First-principles data

According to r²SCAN+rVV10, the H$_{2}$O/H-diamond(111) adsorption system (one H per top C atom) (associative (non-dissociative) adsorption at 1.14 nm⁻²) has a shortest nonbonded distance from adsorbate H to surface H of 2.05 Å and a largest change in O-H bond length on adsorption of 0.003 Å.
According to r²SCAN+rVV10, HBr on mono-H-terminated Si(100)-(2×1), both dimer atoms carrying one H each (associative (non-dissociative) adsorption at 0.85 nm⁻²) has a shortest nonbonded distance from adsorbate H to surface H of 1.79 Å and a largest change in Br-H bond length on adsorption of 0.013 Å.
According to r²SCAN+rVV10, Hf(OtBu)4 adsorbed on 4H-SiC(0001), with one OH on each top Si atom (associative (non-dissociative) adsorption at 0.56 nm⁻²) (remark: an idealized termination) has a shortest nonbonded distance from adsorbate H to surface H of 2.15 Å.
According to r²SCAN+rVV10, atomic H adsorbed on amorphous SiO2 with 4.1 Si-CH3 per nm² (θ = 0.69 nm⁻²) (remark: one small patch, and a learned potential made the glass; at best metastable, as a reacted form is lower in r2SCAN+rVV10) has a shortest nonbonded distance from adsorbate H to surface H of 2.40 Å.
According to r²SCAN+rVV10, HfCp2Me2 adsorbed on amorphous Al2O3 with 7.2 OH per nm² (coverage 0.90 per nm², intact) (remark: one small patch, and a learned potential made the glass; the surface is metastable, as it has a lower form) has a shortest nonbonded distance from adsorbate H to surface H of 1.89 Å and a largest change in Hf-C bond length on adsorption of -0.017 Å.
According to r²SCAN+rVV10, H2O2 adsorbed on Si0.5Ge0.5(100)-(2×1), with one H on each dimer atom (coverage 0.82 per nm², intact) (remark: one random arrangement of the alloy; at best metastable, as a reacted form is lower in r2SCAN+rVV10) has a shortest nonbonded distance from adsorbate H to surface H of 1.84 Å, a largest change in O-H bond length on adsorption of 0.006 Å and a largest change in O-O bond length on adsorption of -0.001 Å.
According to r²SCAN+rVV10, H$_{2}$ adsorbed at the hydroxylated (001) surface of anatase TiO$_{2}$, with a terminal OH density of 4.7 nm⁻² (associative (non-dissociative) adsorption at 0.78 nm⁻²) (remark: the real surface's reconstruction is left out) has a shortest nonbonded distance from adsorbate H to surface H of 2.11 Å and a largest change in H-H bond length on adsorption of 0.004 Å.
At the r²SCAN+rVV10 level, SiH2(NEt2)2 adsorbed on TiN(111), with a full layer of NH in the places of the next N (associative (non-dissociative) adsorption at 0.68 nm⁻²) (remark: an idealized termination) shows a shortest nonbonded distance from adsorbate H to surface H of 2.01 Å.
At the r²SCAN+rVV10 level, SiMe3(NMe2) adsorbed on GaN(0001), with NH2 on three in four of the top Ga atoms and NH3 on the rest (associative (non-dissociative) adsorption at 0.95 nm⁻²) (remark: the slab has an unscreened polarization field) shows a shortest nonbonded distance from adsorbate H to surface H of 2.15 Å, a largest change in Si-N bond length on adsorption of 0.023 Å and a largest change in C-N bond length on adsorption of 0.012 Å.
At the r²SCAN+rVV10 level, Pt(MeCp)Me3 adsorbed on hydroxylated wurtzite ZnO(10-10), with 3.0 terminal OH, 3.0 bridging OH and 3.0 H2O per nm² (associative (non-dissociative) adsorption at 0.75 nm⁻²) shows a shortest nonbonded distance from adsorbate H to surface H of 2.09 Å.
At the r²SCAN+rVV10 level, HCl on 1 ML H-capped Ge(110) (one H atop each top Ge) (associative (non-dissociative) adsorption at 0.74 nm⁻²) shows a shortest nonbonded distance from adsorbate H to surface H of 1.82 Å and a largest change in Cl-H bond length on adsorption of 0.012 Å.
According to r²SCAN+rVV10, Ta(NtBu)(NEt2)3 adsorbed on β-Si3N4(0001) with 6.0 NH2 and 6.0 NH per nm² (associative (non-dissociative) adsorption at 0.67 nm⁻²) has a shortest nonbonded distance from adsorbate H to surface H of 2.09 Å and a largest change in Ta-N bond length on adsorption of 0.012 Å.